DFT results

MoTiN2 (space group P-3m1), on the lattice of ZrMoN2
functional: DFT (r2SCAN)
remark: doubtful
density of states N(E) averaged over approximately EF ± 0.2 eV: 0.345 states/eV per atom

PrBiTe2Cl2 (space group P4mm), +0.5% uniaxial strain along [110]
functional: PBE+D3(BJ)
remark: doubtful: the cells may be in different spin or electronic states, so their differences needn't come from the stated change
mean transverse normal strain: -0.034 %

PbSe, isolated sheet, -2% biaxial strain in its plane
functional: MACE-MPA-0 (machine-learned potential)
E_strain: 9.231 meV/atom
mean in-plane stress (σxx + σyy)/2 (negative in compression): -1.615 N/m

Pb2ZrTiO6 (space group P4mm), +1% biaxial strain in the (001) plane, other dimensions held
functional: DFT-LDA
hole effective mass (harmonic mean over directions): 0.514 mₑ
E_strain: 2.438 meV/atom
average of the two in-plane principal stresses (tension taken as positive): 3.388 GPa

Pt2Co3Mn3 (space group P-4m2)
functional: PET-OMat-S (machine-learned potential)
K0: 149 GPa

CuAuY2Sb4 (space group P-4m2), +3% biaxial strain in the (001) plane
functional: DFT (PBEsol)
out-of-plane strain ε⊥ for the (001) orientation: -3.594 %

Ga2ScInN4 (space group P2/m)
functional: DFT (PBEsol)
enthalpy of formation: -0.53 eV atom⁻¹

ordered Al0.5Sc0.25In0.25N (space group P2/m)
functional: DFT (r2SCAN)
remark: doubtful
average electron effective mass: 0.59 mₑ